First-principles data

InGaZnO<sub>4</sub> in the amorphous phase, Ga atom (bonded to 5 O; 3.85 Å from the defect) at an O vacancy holding two H (charge +2; as one H on metal and a hydroxyl; the missing O was bonded to 2 In, 1 Ga and 1 Zn; nearest metals Ga at 2.0 Å, In at 2.2 Å, Zn at 2.5 Å, In at 2.5 Å and Zn at 3.2 Å) by HSE06 on r2SCAN geometries (remark: such values missed their lab check; a learned potential made the glass) => quadrupole coupling C_Q of ⁷¹Ga -16.3 MHz